Simulation summary

One Kr atom in amorphous SiCN:H with a hydrogen content of 21 at.% (simulation cell Si₄₆N₃₂C₂₆H₂₈) (at one cell's lowest site, centred 2.54 Å from the nearest atom of the undisturbed glass, closest contact Kr to H 2.60 Å) was studied in PBE0-D3(BJ) on r2SCAN+rVV10 geometries (remark: not checked against measurements; the glass is a bond-switching model), where its energy of solution from the gas phase (negative if energetically favourable) equals -0.35 eV.
Within r2SCAN, Znᵢ in hexagonal Ti₅Si₃ (space group P6₃/mcm) (remark: not checked against measurements) is found to have an impurity formation energy of Zn with μ_Zn = E_bulk(Zn) of 1.30 eV.
Within HSE06 on r2SCAN geometries, an interstitial Al atom in a-SiOₓ (x = 1.75) (charge +2, Fermi level at mid-gap, mean over cells' lowest sites) (remark: not checked against measurements; the glass is a bond-switching model) is found to have a solution energy relative to a free Al atom of 0.70 eV.
Within RPBE on r2SCAN geometries, Mn(Zr) in cubic ZrN (space group Fm3̄m) (rich limits set by the pure elements or spontaneous vacancies, ignoring other compounds) (remark: not checked against measurements) is found to have a Mn impurity formation energy in the Zr-rich limit, referenced to bulk Mn of 2.45 eV and a Mn impurity formation energy in the N-rich limit, referenced to bulk Mn of 0.48 eV.
an additional hafnium atom in the amorphous Ru₅₀Ta₅₀ matrix (relaxed from the largest voids, mean over sites) was studied in RPBE on r2SCAN geometries (remark: not checked against measurements; a learned potential made the glass), where its solution energy with bulk hafnium as the reference state equals 0.14 eV.
Within HSE06 on r2SCAN geometries, an extra Ru atom in fluorosilicate glass (SiOF) with 7% F (charge +3, Fermi level at mid-gap, mean over cells' lowest sites) (remark: not checked against measurements; the glass is a bond-switching model) is found to have a solution energy relative to a free Ru atom of 4.64 eV.
One H2O molecule in a-HfSiO₄ (at one cell's lowest site, centred 2.01 Å from the nearest atom of the undisturbed glass, closest contact H to O 1.41 Å) was studied in PBE0-D3(BJ) on r2SCAN+rVV10 geometries (remark: not checked against measurements; a learned potential made the glass; bonds of the glass change; for the intact gas, which may also react with the glass), where its energy of solution from the gas phase (negative if energetically favourable) equals -1.31 eV.
Within r2SCAN, Ge on Ni's site in NiSi (space group Pnma) (remark: not checked against measurements) is found to have an E_sol(Ge), μ_Ge = E_bulk(Ge), μ_Ni = E_bulk(Ni) of 3.64 eV.
Within DD-PBE0 on r2SCAN geometries, interstitial Cu in amorphous SiOCN containing 11% H (charge +1, Fermi level at mid-gap, mean over cells' lowest sites) (remark: not checked against measurements; the glass is a bond-switching model) is found to have a solution energy relative to a free Cu atom of -1.54 eV.
One CO2 molecule in Si₂₇C₁₈O₄₅H₅₄ model of porous organosilicate glass (SiCOH) with two methyls for every three silicon atoms (at one cell's lowest site, centred 2.64 Å from the nearest atom of the undisturbed glass, closest contact O to H 2.58 Å) was studied in rev-vdW-DF2 on r2SCAN+rVV10 geometries (remark: not checked against measurements; the glass is a bond-switching model), where its energy of solution from the gas phase (negative if energetically favourable) equals -0.34 eV.
The V_Al–P complex in tetragonal Al₂Cu (space group I4/mcm) (P next to 2 Cu and 4 Al, including the vacancy's formation, P taken from PH3 with release of H2, removed Al referred to the pure element) was studied in PBEsol on rescaled r2SCAN geometries (remark: not checked against measurements), where its E_sol (no ZPE) equals 0.41 eV and its solution energy with zero-point vibrational energy (ZPVE) evaluated at the r2SCAN level equals 0.23 eV.
Within r2SCAN+rVV10, one H2 molecule in a-Nb₂O₅ (at one cell's lowest site, centred 2.43 Å from the nearest atom of the undisturbed glass, closest contact H to O 2.16 Å) (remark: not checked against measurements; a learned potential made the glass) is found to have an energy of solution from the gas phase (negative if energetically favourable) of -0.16 eV and a ZPE correction to the solution energy of 0.12 eV.
Within PBEsol on r2SCAN geometries, an extra Mo atom in amorphous Zr2Al2O7 (charge 0, mean over cells' lowest sites) (remark: not checked against measurements; a learned potential made the glass) is found to have a solution energy with bulk molybdenum as the reference state of 3.33 eV and a solution energy relative to a free Mo atom of -3.79 eV.
an interstitial Cu atom in a-SiOₓ (x = 1.5) (charge +1, Fermi level at mid-gap, mean over cells' lowest sites) was studied in HSE06 on r2SCAN geometries (remark: not checked against measurements; the glass is a bond-switching model; the glass settled further in some cells), where its solution energy relative to a free Cu atom equals -0.82 eV.
Nᵢ in cubic Al₂Pt (space group Fm3̄m) (most stable site, N next to 4 Al and 1 Pt, N taken from N2 gas) was studied in RPBE on rescaled r2SCAN geometries (remark: not checked against measurements; a lower, broken-up form of the interstitial isn't counted), where its E_sol (no ZPE) equals 1.57 eV and its solution energy with zero-point vibrational energy (ZPVE) evaluated at the r2SCAN level equals 1.58 eV.
Within PBEsol on rescaled r2SCAN geometries, the V_Ni–N complex in cubic AlNi (space group Pm3̄m) (N next to 1 Ni and 4 Al, including the vacancy's formation, N taken from N2 gas, removed Ni referred to the pure element) (remark: not checked against measurements) is found to have an E_sol (no ZPE) of 1.49 eV and a solution energy with zero-point vibrational energy (ZPVE) evaluated at the r2SCAN level of 1.51 eV.